Simulation summary

- α-cristobalite SiO2(101) surface with 4.9 single silanol groups per nm², O atom (in C2H6AlO3; bonded to H and O; donating an H bond to O) of the adsorbed product of the step O-AlMe2* + O3 → O-AlMe(CH2-OOOH)* (earlier: AlMe3 monomer binds at O-H and loses Me as CH4), coverage 0.61 × 10¹⁴ cm⁻²: r2SCAN ΔSCF on r2SCAN+rVV10 geometries (remark: its lab check passed, but had no case like this; the product may have lower forms; less sure, as electrons probably drifted into a level that the hole pulls down) E_B(O 1s) (adsorbate-free surface E_vac = 0, calibrated to one experimental line) 538.98 eV, ΔBE(O 1s) vs. the substrate peak 1.01 eV, final-state relaxation term in BE(O 1s) − BE(substrate O 1s) -0.27 eV